Formula	Space group	System	Functional	Remark	¹³⁹La isotropic hyperfine coupling constant [MHz]	Lanthanum-139 axial hyperfine parameter b (with A∥ = a + 2b) [MHz]
hexagonal La2O3	P-3m1	Al on La's site next to Sr on La's site, charge 0, spin 1/2, about C1 symmetry, nucleus: La with 7 O at 2.36 to 2.78 Å, 2.71 Å from the atom with the most spin	r²SCAN on HSE06 geometries	a lower, rearranged state exists; the isotropic part lacks core polarization	-13.7	-1.52